| crystal | space group | system | method | remark | electron effective mass [electron masses] | measured |
|---|---|---|---|---|---|---|
| monoclinic Ga₂AgS₃I | Cm, No. 8 | - | AK13 | doubtful | 0.50 | - |
| ordered GeSe₀.₅Te₀.₅ | - | two-dimensional (2D) nanosheet | LDA | - | 0.09 | - |
| tetragonal SnCs₂Cl₂At₂ | I4/mmm, No. 139 | at a pressure of 2 GPa | mTASK | - | 0.28 | - |
| monoclinic Na₃SiTe₃ | C2/m, No. 12 | - | GGA-PBEsol | - | 0.38 | - |
| tetragonal CdKRbO₂ | I4mm, No. 107 | - | WC | - | 0.65 | - |
| triclinic C₁₀H₆Cl₂N₂S₂ | P-1, No. 2 | at a pressure of 4 GPa | PBEsol+D3(BJ) | - | 0.78 | - |
| La2Ti2O7 | P21 | - | r²SCAN | - | 1.55 | - |
| Lu2Cu2SrPbTe6 | Amm2 | - | r2SCAN+rVV10 | - | 0.50 | - |
| cubic SnS₂ | Fd-3m, No. 227 | +3.6% [001]/[110] shear strain | GGA-PBEsol | - | 0.37 | - |
| SiC | I-4 | - | GGA-PBEsol | - | 0.27 | SiC (phase not stated): electron mass 0.6 m_e (mean value) |
| monoclinic VAg₂LiS₃Se | Cm, No. 8 | - | vdW-DF3-opt2 | doubtful | 2.38 | - |
| rhombohedral Hf₄Y₃LaO₁₄ | R-3m, No. 166 | -1.5% biaxial (0001) strain at constant perpendicular cell length | vdW-DF2 | - | 0.71 | - |
| orthorhombic ordered Ga₀.₄Al₀.₆N | Imm2, No. 44 | +2.25% [001]/[100] shear strain | GGA-PBEsol | - | 0.25 | - |
| Ga4Al4P5As3 | Pmm2 | - | mBJ | doubtful | 0.33 | - |
| BaSrHfS4 | Cmmm | -0.5% biaxial strain in the (001) plane | r²SCAN | doubtful | 0.27 | - |
| monoclinic In₂LiS₃I | Cm, No. 8 | fixed LiIn₂Se₃I cell | GGA-PBEsol | - | 0.27 | - |